{"formula": "gaseous Rh(acac)(C4H6)⁻", "case": "doublet, anion of: (acetylacetonato)(butadiene)rhodium", "xc": "ωB97X-D3(BJ)", "O–Rh–O interatomic angle [degrees]": 86}